First-principles data

With TPSS, we obtain for Ba4Zr3TiO12 [P4/mmm, no. 123] (at a pressure of 2 GPa) a calculated smallest direct gap of 2.273 eV. Calculations on Co3Pd2Si5 [C2/m, no. 12] with r2SCAN meta-GGA yield a mean distance from the Pd site to its 12 nearest neighbours of 2.742 Å. Calculations on AuGaS2 [I-42d, no. 122] with HSE06 hybrid DFT yield a formation energy of -0.44 eV/atom. With r2SCAN-L, we obtain for Cr6AlSi [P4/mmm] (remark: doubtful) a volume of 12.3 Å³/atom. With HLE17, we obtain for sodium chloride (NaCl) [R3m, no. 160] (remark: doubtful) a hole mass (harmonic mean over directions) of 3.077 m_e. With evGW@r2SCAN, we obtain for In2GaBNP3 [P1, no. 1] ((010) biaxial strain, ε = -2%) a calculated band gap of 0.63 eV. With HSE06 hybrid DFT, we obtain for Ti5Pt4Au [P4/mmm] a volume of 15.4 Å³/atom. Calculations on Sn4H6Cl10Ge4 [P-1, no. 2] with MS0 (remark: doubtful) yield a hole mass (harmonic mean over directions) of 6.299 m_e.